Computed values

r²SCAN+SOC gives Cd2Ba3Sb4 (#12) (remark: The undoped crystal's own electrons and holes change the coefficient by 10 μV/K or more up to 10²⁰ per cm³ at 300 K, up to 10²⁰ at 600 K and up to 10²¹ at 900 K, and the second set's often at heavier doping and lower temperature too. Those values, of which some even have their sign reversed, hang on the overlap, and on giving electrons and holes the same relaxation time. r2SCAN can close a real gap. HSE06 gives these bands no gap) an intrinsic S at room temperature of -8 μV/K, an intrinsic S at 600 K of -9 μV/K and an intrinsic S at 900 K of -14 μV/K.
r²SCAN gives HgZnS2 (Pmn21) (at 300 K) a third- to second-order force ratio F_3/F_2 in percent at classical thermal displacements of 24, a percentage contribution of four-phonon processes to the scattering of heat-carrying phonons of 31 and a wave-like tunneling share of κ_L in percent of 8.
r²SCAN+SOC gives p-type carriers in C6H12Li2O12S2 (#2) (remark: The holes are so heavy that they may hop rather than move in bands, which the calculation assumes) a thermopower at 900 K for a doping level of 1e+18 cm⁻³ of 759 μV/K, a thermopower at 900 K for a doping level of 1e+19 cm⁻³ of 561 μV/K, a thermopower at 900 K for a doping level of 1e+20 cm⁻³ of 361 μV/K and a thermopower at 900 K for a doping level of 1e+21 cm⁻³ of 150 μV/K.
r²SCAN+SOC predicts that TiSi2-type Al2Ru (remark: The undoped crystal's own electrons and holes change the coefficient by 10 μV/K or more up to 10¹⁸ per cm³ at 300 K, up to 10¹⁹ at 600 K and up to 10¹⁹ at 900 K, and the second set's often at heavier doping and lower temperature too. Those values hang on the gap, and on giving electrons and holes the same relaxation time. HSE06 gives these bands a gap of 0.58 eV) has an intrinsic S at room temperature of 202 μV/K, an intrinsic S at 600 K of 110 μV/K and an intrinsic S at 900 K of 74 μV/K.
r²SCAN+SOC gives electron carriers in ordered Ba0.5Sr0.5S (#166) a largest ratio of power factor to scattering time at room temperature of 11 ×10¹⁰ W/(m K² s), a largest ratio of power factor to scattering time at 600 K of 29 ×10¹⁰ W/(m K² s) and a largest ratio of power factor to scattering time at 900 K of 53 ×10¹⁰ W/(m K² s).
r²SCAN gives scheelite-type samarium arsenate a √⟨u²⟩ per Cartesian component for Sm at 0 K of 0.031 Å, a √⟨u²⟩ per Cartesian component for As at 0 K of 0.033 Å and a √⟨u²⟩ per Cartesian component for O at 0 K of 0.055 Å.
r²SCAN+SOC predicts that electrons in Ca4Cu3Zn2P5 (P63/mmc) (remark: The undoped crystal's own electrons and holes change the coefficient by 10 μV/K or more up to 10¹⁹ per cm³ at 300 K, up to 10²⁰ at 600 K and up to 10²⁰ at 900 K, and the second set's often at heavier doping and lower temperature too. Those values, of which some even have their sign reversed, hang on the gap, and on giving electrons and holes the same relaxation time. r2SCAN usually makes a gap too narrow. HSE06 gives these bands a gap of 0.59 eV) has a thermopower at 600 K for a doping level of 1e+18 cm⁻³ of 63 μV/K, a thermopower at 600 K for a doping level of 1e+19 cm⁻³ of 36 μV/K, a thermopower at 600 K for a doping level of 1e+20 cm⁻³ of -168 μV/K and a thermopower at 600 K for a doping level of 1e+21 cm⁻³ of -117 μV/K.
r²SCAN+rVV10 gives ZnBa2SbAs (#11) (for T = 300 K) a median mean free path of heat carriers of 14 nm, a median group velocity of heat-carrying phonons of 1.5 km/s and a median relaxation time of heat-carrying phonons of 8.9 ps.
HSE06+SOC gives electron carriers in Ba6TeSe2S3 (#12) a thermopower at 600 K for a doping level of 1e+18 cm⁻³ of -586 μV/K, a thermopower at 600 K for a doping level of 1e+19 cm⁻³ of -388 μV/K, a thermopower at 600 K for a doping level of 1e+20 cm⁻³ of -199 μV/K and a thermopower at 600 K for a doping level of 1e+21 cm⁻³ of -59 μV/K.
r²SCAN gives C15 ZrFe2 (Fd-3m) a phonon free energy at 50 K of 36 meV per atom, a phonon free energy at 100 K of 34 meV per atom, a phonon free energy at 200 K of 20 meV per atom, a phonon free energy at 298 K of -5 meV per atom, a phonon free energy at 600 K of -123 meV per atom and a phonon free energy at 1000 K of -339 meV per atom.
r²SCAN+U predicts that NiV(PO4)2 (P21/m) (at 600 K) has a third- to second-order force ratio F_3/F_2 in percent at classical thermal displacements of 18, a percentage contribution of four-phonon processes to the scattering of heat-carrying phonons of 10 and a wave-like tunneling share of κ_L in percent of 11.
r²SCAN+SOC predicts that electrons in Zn2(BO3)(OH) (P21) has a thermopower at room temperature for a doping level of 1e+18 cm⁻³ of -396 μV/K, a thermopower at room temperature for a doping level of 1e+19 cm⁻³ of -206 μV/K and a thermopower at room temperature for a doping level of 1e+20 cm⁻³ of -65 μV/K.
r²SCAN+SOC predicts that electron carriers in AuYO3 (#57) has a thermopower at room temperature for a doping level of 1e+18 cm⁻³ of -735 μV/K, a thermopower at room temperature for a doping level of 1e+19 cm⁻³ of -536 μV/K, a thermopower at room temperature for a doping level of 1e+20 cm⁻³ of -338 μV/K and a thermopower at room temperature for a doping level of 1e+21 cm⁻³ of -142 μV/K.
HSE06+SOC gives electron carriers in BiAgY4S8 (#160) a thermopower at 900 K for a doping level of 1e+18 cm⁻³ of -688 μV/K, a thermopower at 900 K for a doping level of 1e+19 cm⁻³ of -490 μV/K, a thermopower at 900 K for a doping level of 1e+20 cm⁻³ of -296 μV/K and a thermopower at 900 K for a doping level of 1e+21 cm⁻³ of -124 μV/K.
r²SCAN+rVV10 predicts that C6H12N6O10Zn (#2) has a phonon free energy at 50 K of 185 meV per atom, a phonon free energy at 100 K of 183 meV per atom, a phonon free energy at 200 K of 177 meV per atom, a phonon free energy at 298 K of 166 meV per atom, a phonon free energy at 600 K of 109 meV per atom and a phonon free energy at 1000 K of -7 meV per atom.
HSE06 gives electrons in Sm2O2(CN2) (P-3m1) a thermopower at 600 K for a doping level of 1e+18 cm⁻³ of -596 μV/K, a thermopower at 600 K for a doping level of 1e+19 cm⁻³ of -400 μV/K, a thermopower at 600 K for a doping level of 1e+20 cm⁻³ of -224 μV/K and a thermopower at 600 K for a doping level of 1e+21 cm⁻³ of -109 μV/K.